DFT results

monoclinic Sr₂CaWO₆, substitutional nickel on the tungsten site / r2SCAN with HSE06 band edges (remark: further charges may be stable) / number of unpaired electrons in the +1 charge state: 1 / number of unpaired electrons in the -1 charge state: 1 / number of unpaired electrons in the -2 charge state: 0.00 / number of unpaired electrons in the -3 charge state: 1 / number of unpaired electrons in the -4 charge state: 2
Na2PdP2O7 (space group C2/c), N on O's site, site 4e at 0 0.53 0.25 / r2SCAN with HSE06 band edges (remark: further charges may be stable) / number of unpaired electrons in the 0 charge state: 1 / number of unpaired electrons in the -1 charge state: 0.00